First-principles data

We ran PBE on DyNi4Sn (space group P6/mmm) (remark: 4f levels left out) and found that its calculated gap between filled and empty bands at the mesh's k-points, which can be wider than the band gap (0 if under 0.1 eV) is 0.00 eV.
We ran r2SCAN on Cs2LaV2O7 (space group P-1) and found that its calculated gap between filled and empty bands at the mesh's k-points, which can be wider than the band gap (0 if under 0.1 eV) is 0.38 eV.
We ran PBE+U on NiZrNb2O8 (space group P2) and found that its calculated gap between filled and empty bands at the mesh's k-points, which can be wider than the band gap (0 if under 0.1 eV) is 2.86 eV.
When LiMnGaF6 (space group P321) is calculated with PBE+U, the calculated gap between filled and empty bands at the mesh's k-points, which can be wider than the band gap (0 if under 0.1 eV) is 3.73 eV.